Simulation summary

r²SCAN run on WCoRuIr (space group Pmmm) finished: real part of the dielectric constant at a wavelength of 633 nm = -3.4, absorptive part ε2 of the complex permittivity for 633 nm light = 55
r²SCAN run on LuFe4B (space group P6/mmm) finished: real part of the dielectric constant at a wavelength of 633 nm = -2.9, absorptive part ε2 of the complex permittivity for 633 nm light = 23
r²SCAN run on Sc6Cu5Ag (space group Cmmm) finished: real part of the dielectric constant at a wavelength of 633 nm = -2.8, absorptive part ε2 of the complex permittivity for 633 nm light = 7.0
r²SCAN run on La2MgCu3 (space group P-3m1) finished: real part of the dielectric constant at a wavelength of 633 nm = -5.0, absorptive part ε2 of the complex permittivity for 633 nm light = 18
r²SCAN run on La8CuAl2 (space group C2/m) finished: real part of the dielectric constant at a wavelength of 633 nm = -9.6, absorptive part ε2 of the complex permittivity for 633 nm light = 27
r²SCAN run on Nb4CoNi (space group I422) finished: real part of the dielectric constant at a wavelength of 633 nm = -6.3, absorptive part ε2 of the complex permittivity for 633 nm light = 29
r²SCAN run on LaCo2B2 (space group I4/mmm) finished: real part of the dielectric constant at a wavelength of 633 nm = 2.7, absorptive part ε2 of the complex permittivity for 633 nm light = 18
r²SCAN run on Nd2Zn5Pb (space group Cmcm) finished: real part of the dielectric constant at a wavelength of 633 nm = 0.74, absorptive part ε2 of the complex permittivity for 633 nm light = 19
r²SCAN+rVV10 run on SnTe2 (space group P-3m1) finished: real part of the dielectric constant at a wavelength of 633 nm = 3.2, absorptive part ε2 of the complex permittivity for 633 nm light = 12
r²SCAN run on MgNi9Ge2 (space group P4/mmm) finished: real part of the dielectric constant at a wavelength of 633 nm = -12, absorptive part ε2 of the complex permittivity for 633 nm light = 27
r²SCAN run on Y3NiSn3Ge2 (space group P-62m) finished: real part of the dielectric constant at a wavelength of 633 nm = -2.0, absorptive part ε2 of the complex permittivity for 633 nm light = 22
r²SCAN run on Y2Ir4Ga3Sn (space group P-4m2) finished: real part of the dielectric constant at a wavelength of 633 nm = -0.55, absorptive part ε2 of the complex permittivity for 633 nm light = 21
r²SCAN run on In4Ga5 (space group I4/mmm) finished: real part of the dielectric constant at a wavelength of 633 nm = -49, absorptive part ε2 of the complex permittivity for 633 nm light = 21
r²SCAN run on Mg4AlB10 (space group P6/mmm) finished: real part of the dielectric constant at a wavelength of 633 nm = -3.4, absorptive part ε2 of the complex permittivity for 633 nm light = 5.6
r²SCAN run on NiCu2Au2 (space group C2/m) finished: real part of the dielectric constant at a wavelength of 633 nm = -11, absorptive part ε2 of the complex permittivity for 633 nm light = 19
r²SCAN run on CaB2C2 (space group P4/mbm) finished: real part of the dielectric constant at a wavelength of 633 nm = 2.5, absorptive part ε2 of the complex permittivity for 633 nm light = 6.2
r²SCAN run on MgPt2Au (space group P4/mmm) finished: real part of the dielectric constant at a wavelength of 633 nm = -6.6, absorptive part ε2 of the complex permittivity for 633 nm light = 22
r²SCAN run on LaYNi4In2 (space group Pmm2) finished: real part of the dielectric constant at a wavelength of 633 nm = -2.0, absorptive part ε2 of the complex permittivity for 633 nm light = 17
r²SCAN run on SrScIn2 (space group Pmma) finished: real part of the dielectric constant at a wavelength of 633 nm = 0.03, absorptive part ε2 of the complex permittivity for 633 nm light = 21
r²SCAN run on Ca2MgAg4Ga3 (space group P-4m2) finished: real part of the dielectric constant at a wavelength of 633 nm = -16, absorptive part ε2 of the complex permittivity for 633 nm light = 8.9
r²SCAN run on Ba3Al2Si2 (space group Immm) finished: real part of the dielectric constant at a wavelength of 633 nm = 7.4, absorptive part ε2 of the complex permittivity for 633 nm light = 12
r²SCAN run on ZrNiAuIn (space group F-43m) finished: real part of the dielectric constant at a wavelength of 633 nm = 4.6, absorptive part ε2 of the complex permittivity for 633 nm light = 13
r²SCAN run on Pd3Ag2Au3 (space group Immm) finished: real part of the dielectric constant at a wavelength of 633 nm = -6.8, absorptive part ε2 of the complex permittivity for 633 nm light = 15
r²SCAN run on IrPtGa4 (space group I4_1/amd) finished: real part of the dielectric constant at a wavelength of 633 nm = -14, absorptive part ε2 of the complex permittivity for 633 nm light = 6.5